## TaMo3Si2Ge6 (Pm), V_Mo⁰ center (next to 7 Ge and 2 Si), 24-atom cell
PBEsol results
DOS near EF (about ±0.4 eV): 0.330 states/eV per atom

## SrCoSeO6 (P312), V_O⁰ center, 27-atom cell
r2SCAN results
DOS near EF (about ±0.4 eV): 0.228 states/eV per atom
near-EF spin polarization: -33.57 %
net spin magnetic moment per cell: 2.998 μB
largest local magnetic moment (spin contribution): 1.623 μB

## ordered Si0.5Ge0.125Sn0.375 (P3m1)
BEEF-vdW results
DOS near EF (about ±0.4 eV): 0.045 states/eV per atom

## LaW2Si2C (P4/mmm), Al_Si center, 1 in 8
LDA results
DOS near EF (about ±0.4 eV): 0.469 states/eV per atom

## ZrIrGa5 (P4/mmm)
OFR2 results
DOS near EF (about ±0.4 eV): 0.366 states/eV per atom

## PdNi5PtGe4 (P3m1)
HSE06 results
DOS near EF (about ±0.4 eV): 0.357 states/eV per atom

## Y2PdGa7 (P4mm), V_Ga⁰ center (site 5 of 5), 30-atom cell
PBEsol results
DOS near EF (about ±0.4 eV): 0.305 states/eV per atom

## NbGe2 (P3_212), Bi_Ge center, 1 in 18
PBEsol results
DOS near EF (about ±0.4 eV): 0.370 states/eV per atom

## Pd12AuBi3 (P4/mmm), Cu_Pd center (site 2 of 5), 1 in 24
PBEsol results
DOS near EF (about ±0.4 eV): 0.546 states/eV per atom

## C11b HfPd2
BEEF-vdW results
DOS near EF (about ±0.4 eV): 0.562 states/eV per atom

## Y2Pt4Al3Ge (P-4m2)
PBEsol results
DOS near EF (about ±0.4 eV): 0.453 states/eV per atom

## Sc2CrPt9 (P4/mmm), neutral Pt-on-Sc antisite, 24-atom cell
PBEsol results
DOS near EF (about ±0.4 eV): 0.905 states/eV per atom
near-EF spin polarization: 23.25 %
net spin magnetic moment per cell: 4.153 μB
largest local magnetic moment (spin contribution): 2.715 μB

## ordered Hf0.5Zr0.5In0.5Al0.5 (P4mm), Ge_Al center, 1 in 8
OFR2 results
DOS near EF (about ±0.4 eV): 0.643 states/eV per atom

## Y5Ir2Ga (Fmmm), Sn substituting for Ga, 1 in 4
r2SCAN results
DOS near EF (about ±0.4 eV): 0.879 states/eV per atom

## 2H-NbSe2
r2SCAN-L results
remark: doubtful: the average over energy may be far from the value at the Fermi level itself, and can even change the other way
DOS near EF (about ±0.4 eV): 0.749 states/eV per atom

## MgPt3 (Cmmm), Cd substituting for Mg, 1 in 8
optB86b-vdW results
DOS near EF (about ±0.4 eV): 0.677 states/eV per atom

## Ge4Si11C (Cm), H_i⁰ center, 32-atom cell
rVV10 results
DOS near EF (about ±0.4 eV): 0.086 states/eV per atom

## Ta11TiAl3C9 (Cm), close pair
r2SCAN+SOC results
DOS near EF (about ±0.4 eV): 0.274 states/eV per atom

## orthorhombic LaTiO3, P_O center (4-fold site), 1 in 24
r2SCAN results
DOS near EF (about ±0.4 eV): 0.429 states/eV per atom

## BaPd6Ge4 (P-6m2), Si substituting for Ge (9-fold site), 1 in 12
HSE06 results
DOS near EF (about ±0.4 eV): 0.343 states/eV per atom

## Nb4ZnSi (P4/mcc), In_Si center, 1 in 4
rMS-RPBEl results
DOS near EF (about ±0.4 eV): 0.701 states/eV per atom

## YTaGe (P4/nmm), In_Ge center, 1 in 8
PBEsol results
DOS near EF (about ±0.4 eV): 0.768 states/eV per atom

## CaY3 (P-6m2)
r2SCAN+D3(BJ)-ATM results
DOS near EF (about ±0.4 eV): 1.606 states/eV per atom

## Ti5Se8 (C2/m), Br_Se center (site 3 of 3), 1 in 16
TM results
DOS near EF (about ±0.4 eV): 0.730 states/eV per atom